Computed values

Cs2SnPbSe6 (No. 1), (001) in-plane biaxial strain of +1% by PBEsol -> orientationally averaged effective hole mass (harmonic average) 1.655 mₑ, energy difference ΔE with respect to the unstrained lattice 0.393 meV atom⁻¹, mean in-plane stress σ∥ (positive = tensile) 0.194 GPa